| crystal | symmetry | theory | density of states within about 0.2 eV of the Fermi level [states/eV per atom] | mean Fermi velocity [10⁵ m/s] | spin polarisation near the Fermi level [%] | shear modulus (Hill average) [GPa] | Young's modulus (Hill average) [GPa] | elastic constant C11 [GPa] |
|---|---|---|---|---|---|---|---|---|
| tetragonal Co1 Cu1 Ni1 | I4mm, No. 107 | PBEsol | 0.888 | 3.194 | -64.23 | 93.01 | 242.3 | 365.4 |